First-principles data

1. BaSrZr2O6 (R3m, #160), +2.25% (0001) biaxial strain: PBEsol calculated band-gap energy 2.99 eV